monoclinic sodium azide by DFT-PBEsol -> ΔEf -0.2 eV atom⁻¹ [measured: NaN3 (R-3m): formation enthalpy = 5.1 kcal/mol]
W3Te2S4 [P1] by r2SCAN+rVV10 -> ΔEf -0.7 eV atom⁻¹